Q: What does ωB97M-V/SMD//B3LYP-D4 give for the aqueous cleavage of the Si-O bond of Si(NH2)(OH)2-OSiH3 (a cluster model of silicon oxynitride) by two HF (3 further explicit waters, etchant at 1 mol/L, its parts already together, associative path) (remark: this method missed its lab check; probably overstates the barrier, as another protonated group would leave first)?
A: The Gibbs energy of activation at 25 °C taken as the largest increase from the reactants or any preceding minimum is 41.0 kJ mol⁻¹ and the log₁₀(k_TST/s⁻¹) per bond (25 °C, [preassociated etchant] = 1 M) is 5.6.

Task: estimate the r2SCAN+rVV10//rev-vdW-DF2 result for the reaction CO2* → CO* + O* on Al-terminated RuAl(100) precovered with 11.2 CO per nm² (1.07 nm² cell) (remark: not checked against measurements; an adsorbed state may be short-lived; the layer rearranges into a higher form than its reference, and a lower one may exist).
Answer: energy change of the surface reaction, each species adsorbed on its own 0.70 eV

Task: estimate the optB86b-vdW on r2SCAN geometries result for a substitutional calcium impurity at the tantalum site in NTa (P-6m2) (rich limits set by the pure elements or spontaneous vacancies, ignoring other compounds) (remark: not checked against measurements; a structure wasn't relaxed in its final electronic state).
Answer: Ca impurity formation energy in the Ta-rich limit, referenced to bulk Ca 2.60 eV and Ca impurity formation energy in the N-rich limit, referenced to bulk Ca -0.07 eV

Task: estimate the ωB97X-D3(BJ) result for the transition state of the gas-phase protolysis NbI5 + CH3CH(CH3)OH → Nb(CH3CH(CH3)O)I4 + HI (singlet path).
Answer: forming H–I bond length 1.75 angstrom and MBO of the forming H–I bond 0.70

Q: What does r2SCAN meta-GGA give for an In atom (neighbours O at 2.11, 2.13, 2.13, 2.16 and 2.21 Å; nearest metal Zn at 3.02 Å; 6.9 Å from the defect) at an O vacancy holding one H (charge 0; as H on metal; the missing O was bonded to 2 Ga and 1 Zn; nearest metals Ga at 1.8 Å, Ga at 1.8 Å, In at 3.0 Å, Zn at 3.1 Å and Zn at 4.0 Å) in amorphous InGaZnO4 of low density (5.24 g/cm³) (remark: a learned potential made the glass; this form is never the stable one in HSE06)?
A: The s-projected atomic spin population (PAW sphere) is 0.001 electrons, the p-orbital spin population in the atom's PAW sphere is 0.001 electrons and the d component of the site-projected spin magnetisation (PAW sphere) is 0.000 electrons.

Q: What does r2SCAN+rVV10 give for the reaction O(surface) + 2 HF(g) → 2 F(surface) + H2O(g) on reconstructed, F-bearing fluorinated wurtzite ZnO(10-10) after substitution of F for O (1.5 O sites per nm², 2 F per site) (1.34 nm² cell) (remark: not checked against measurements; a rebuilt layer, which a real surface needn't reach)?
A: The integral reaction energy at this coverage, averaged from zero coverage is -1.01 eV and the mean ΔE_rxn from 0.7 nm⁻² up to this coverage is -1.11 eV.

Task: estimate the rev-vdW-DF2 result for an ordered monolayer of the carboxylic acid C13H26O2 (R-COOH → RCOO* + H*, R = dodecyl, H* on a surface anion) on clean RuO2(110) (2.55 molecules per nm², 1 per cell) (remark: r2SCAN+rVV10's magnetism here may be an artefact; without spin, though the layer may be magnetic).
Answer: n(gauche) for the tail bonds 1 per cell, average number of molecule–surface bonds 2 per molecule and mean bonding distance between oxygen in the molecule and ruthenium in the surface 2.09 angstrom

Q: What does rev-vdW-DF2 give for solid Lu(hmds)(C10H9)2 (C10H9 has SMILES Cc1cc2cccc[c-]2c1) (molecular crystal, space group P21/c, 4 formula units per primitive cell, hypothetical packing copied from the Gd analogue)?
A: The density ρ is 1.597 g cm⁻³ and the lattice parameter (unique axis) is 15.391 angstrom.

Task: estimate the rev-vdW-DF2 result for gaseous W(C6H6)(CO)3 (from the crystal with space group P21/m, 2 formula units per primitive cell).
Answer: harmonic wavenumber of the lowest-frequency vibrational mode 5 cm-1

Q: What does r2SCAN ΔSCF on r2SCAN+rVV10 geometries give for a C atom (bonded to H and 2 C) of intact adsorbed acetylacetone (enol) on bare zinc-blende ZnS(110) (coverage 0.82 per nm²) (remark: not checked against measurements)?
A: The initial-state part of the C 1s shift (relative to C bonded to H and 2 C in gaseous Hacac) is 1.74 eV.

Q: What does DD-RSH-CAM give for a substitutional gold impurity at the magnesium site in Al2MgO4 spinel (Fd-3m) (remark: a further charge may be stable; this method missed its lab check)?
A: The lowest thermodynamically stable charge state is -1 e.

Task: estimate the r2SCAN+rVV10 result for (Y, H)-codoped ZrO2 in the antipolar Pbca structure (6.25% cation and 3.12% anion substitution, respectively) (stress-free, one quasi-random Zr30Y2O62H2 cell) (remark: not checked against measurements).
Answer: shortest pseudocubic lattice parameter 5.045 angstrom, second-longest pseudocubic lattice parameter 5.104 angstrom and longest pseudocubic lattice parameter 5.268 angstrom

Task: estimate the HSE06 on r2SCAN geometries result for an O atom (bonded to 4 Ga; to 3 Ga without the defect; 3.15 Å from the defect) at an O vacancy holding two H (charge +2; as one H on metal and a hydroxyl; the missing O was bonded to 3 Ga; nearest metals Ga at 1.9 Å, Ga at 2.3 Å, Ga at 2.5 Å, Ga at 2.7 Å and Ga at 2.9 Å) in am-Ga2O3 (remark: such values missed their lab check; a learned potential made the glass).
Answer: ¹⁷O NMR quadrupolar coupling parameter C_Q -2.01 MHz

Task: estimate the ωB97M-V/C-PCM//B3LYP-D4 result for the aqueous reaction between SiF3(N(CH3)2) and HF yielding CH3(NHCH3) plus SiF4 (undissociated molecules at 1 mol/L in pure water, no explicit solvent) (remark: checked against only a few measurements).
Answer: G(products) − G(reactants) at 25 °C -52.4 kJ mol⁻¹

Task: estimate the r2SCAN meta-GGA result for an ordered substitutional alloy with O occupying 1/8 of the N sites in AlN (P63mc) (wurtzite structure, neutral Al8N7O cell of symmetry Cm, in shear on (10-10) along [-12-10], other stresses relaxed) (remark: the cell distorts with no load, and only one orientation of that was followed).
Answer: relative change in shear-plane spacing at 1.4% shear strain 0.2 %, relative change in shear-plane spacing at 3.5% shear strain 0.4 %, relative change in shear-plane spacing at 7% shear strain 0.9 %, relative change in shear-plane spacing at 10.5% shear strain 1.6 %, relative change in shear-plane spacing at 14% shear strain 2.3 % and relative change in shear-plane spacing at 17.5% shear strain 2.9 %

Q: What does r2SCAN meta-GGA give for substitutional Pt on the Ru site in amorphous Ru50Ta50 (mean over sites) (remark: this method missed its lab check; a learned potential made the glass; only 2 sites gave a value; sites were chosen for an easy hop of the host's atom)?
A: The vacancy-mechanism activation energy referenced to Ru self-diffusion, ΔEm − Eb with Eb positive for attraction is -0.08 eV.